Simulation summary

tin titanium oxide (Sn<sub>2</sub>TiO<sub>4</sub>) (space group P4<sub>2</sub>/mbc), hafnium substitutional on tin, sublattice concentration 1/8 / DFT-PBEsol (remark: doubtful) / substitution energy: -1.9 eV
intermetallic Ti<sub>2</sub>NbIn (space group Cmcm) / PET-OMat-S (machine-learned potential) (remark: without LO-TO splitting) / highest zone-center phonon: 258 cm⁻¹